Simulation summary

SiFI3 adsorbate on the Co/Si-terminated CoSi2(110) facet / rev-vdW-DF2 / shortest I-Co distance (adsorbate I, surface Co) 2.69 Å / F–Si bond length in the adsorbate 1.60 Å / maximum Si-I bond length within the adsorbate 2.50 Å